First-principles data

1. SiH₃F* → SiH₂F* + H* on the Si-terminated (101̄1) surface of hexagonal MoSi₂: harmonic transition-state theory on optB88-vdW//rev-vdW-DF2 (remark: the same calculation in rev-vdW-DF2 missed its lab check on barriers; the saddle is mainly another motion than the bond's breaking) log10 of the forward rate constant in s⁻¹ (200 °C) 9.0, log10 of the forward rate constant in s⁻¹ (300 °C) 9.5, log10 of the forward rate constant in s⁻¹ (400 °C) 9.8, log10 of the reaction probability per collision from the gas (300 °C) -2.8
2. 2×1-reconstructed Si(001), otherwise H-terminated, reaction Cl* + H* → HCl(g) (recombinative desorption) at neighbouring atoms of two dimers in one row (Si-Cl and Sn-H), surface cell area 2.36 nm²: RPBE//r²SCAN+rVV10 (remark: not checked against measurements) reaction energy (to the separated products) 1.89 eV, reaction energy (to the adsorbed products, before desorption) 1.90 eV, desorption energy of the gaseous product -0.01 eV
3. gas-phase reaction Nb(NEt2)5 → Nb(NHEt)(NEt2)4 + C2H4: r²SCAN-D4//PBE0-D3(BJ) (remark: not checked against measurements) activation enthalpy at 298 K (one step) 255.7 kJ/mol
4. a-Si₃N₄ with 4.3 NH₂/nm² and 4.3 NH/nm², I atom (bonded to Si of the surface; accepting an H bond from N) of reacted HfI4 (split into HfI3 (on N) and I (on Si)), coverage 0.86 × 10¹⁴ cm⁻²: HSE06 ΔSCF on r²SCAN+rVV10 geometries (remark: its lab check passed, but had no case like this; one small patch, and a learned potential made the glass; the surface is metastable, as it has a lower form; other products may be lower) core-level I 3d5/2 binding energy (from the vacuum level of the adsorbate-free surface, calibrated to one measured line) 623.62 eV
5. hydrogen substituting for oxygen (H_O) in a-InGaZnO₄ at a low density of 5.24 g/cm³, charge: 0, H–Ga bond: 1.62 Å, H–Zn bond: 1.81 Å, nearest O to H: 2.68 Å: r2SCAN (remark: a learned potential made the glass) Bader charge of H -0.43 e
6. Cd atom at the [12̄10]-axis symmetric tilt grain boundary on the (101̄1) plane of hcp Ti, one solute per 0.78 nm² of boundary area: PBEsol (remark: only its sign in r2SCAN was checked against measurements; the host has moments that may be an artifact) Rice-Wang change in the work of separation per solute atom (negative if embrittling) (solute at its most stable site on either fracture surface) -0.88 eV
7. low quartz (SiO₂), Sn-vacancy pair (Sn_Si–V_O), charge -1, spin 1/2, about C1 symmetry, nucleus: O with 2 Si at 1.61 to 1.64 Å, 3.66 Å from the atom with the most spin: DD-PBE0 on HSE06 geometries isotropic ¹⁷O hyperfine coupling a -25.1 MHz, axial ¹⁷O hyperfine coupling b (A∥ = a + 2b) -3.15 MHz, quadrupole coupling eQVzz/h of ¹⁷O -5.29 MHz, net spin on the atom (in its Voronoi cell) 0.018 electrons
8. diamond cubic Si in Fd3̄m, N interstitial, in the lowest-energy configuration along its migration path: HSE06 (remark: the same calculation in r2SCAN missed its lab check) lowest principal value of the elastic dipole (positive if it expands the crystal) (charge -1, Fermi level at the valence band top) 0.5 eV, middle principal value of the elastic dipole (positive if it expands the crystal) (charge -1, Fermi level at the valence band top) 0.6 eV, highest principal value of the elastic dipole (positive if it expands the crystal) (charge -1, Fermi level at the valence band top) 17.6 eV
9. Mo₅Si₃ in I4/mcm, V_MoV_Si: RPBE (remark: not checked against measurements) binding energy (positive if they attract) (Si vacancy and Mo vacancy) 0.00 eV
10. gaseous RhOCl⁻, quartet, anion of: chlorooxorhodium: ωB97X-D3(BJ) harmonic wavenumber (mode 1 of 4 in ascending order) 119 cm-1, harmonic wavenumber (mode 2 of 4 in ascending order) 121 cm-1, harmonic wavenumber (mode 3 of 4 in ascending order) 291 cm-1, harmonic wavenumber (mode 4 of 4 in ascending order) 855 cm-1
11. Hf₀.₅Zr₀.₅O₂ + 6.25 at.% La (cation basis), orthorhombic Pbca, antipolar, with 1.56% of O sites empty to balance the dopant charge, in-plane lattice fixed to the polar phase's (111) plane at 0% biaxial strain, most stable orientation of this phase, one Hf₁₅Zr₁₅La₂O₆₃ special quasirandom structure: HSE06 on r²SCAN+rVV10 geometries (remark: not checked against measurements) highest filled level relative to the polar Pca21 film's (aligned at the anions) -0.04 eV, lowest empty level relative to the polar Pca21 film's (aligned at the anions) 0.10 eV
12. bare CoSi2(111), ending in a Si-Co-Si trilayer, O atom (bonded to H, and to Si and Co of the surface) of intact adsorbed OH, coverage 0.91 per nm²: PBEsol ΔSCF on r²SCAN+rVV10 geometries (remark: not checked against measurements) core-level O 1s binding-energy shift (relative to O bonded to 2 H in gaseous H2O, after adding the adsorbate-free surface's work function) -2.64 eV